rhombohedral Be16BC7 [#166] was studied in r2SCAN, where its ρ_calc equals 2.41 g cm⁻³, its energy relative to the most stable decomposition products equals 26 meV atom⁻¹, its crystal binding energy relative to isolated atoms equals 5.24 eV/atom and its D(E_F) equals 0.05 per eV per atom.
Within HSE06 with spin-orbit coupling where it matters, over all directions, rhombohedral Ge2SeCl2 [#160] is found to have an effective mass of electrons of 0.41 m_e.
Within r2SCAN+rVV10, rhombohedral Cu6V2SeS7 [#160] (temperature: 300, grain: 50) is found to have a LTC in the direction of easiest heat flow at room temperature from the phonon Boltzmann equation at the r2SCAN level of 9.63 W/(m·K), an average LTC at room temperature excluding isotope scattering, from r2SCAN Boltzmann transport calculations of 9.19 W/(m·K), a 4-phonon to total scattering rate ratio for heat-carrying modes (phonon BTE, r2SCAN, 300 K) of 11.7 %, a phonon mean-free-path at a normalised accumulated thermal conductivity of 0.5 at room temperature (Peierls–Boltzmann equation, r²SCAN) of 157.7 nm, a r2SCAN-BTE κ_l ∥ a at room temperature of 8.79 W/(m·K) and a lattice contribution to the thermal conductivity along b at room temperature (Boltzmann transport, r2SCAN meta-GGA) of 8.79 W/(m·K).
Gd6WO12 [R-3] was studied in Boltzmann equation in r2SCAN, where its fractional contribution of intermode tunnelling to κ_ph at room temperature from the phonon Boltzmann equation in r2SCAN equals 10.94 % and its mean phonon Γ/ω at room temperature (r2SCAN BTE) equals 2.56 %.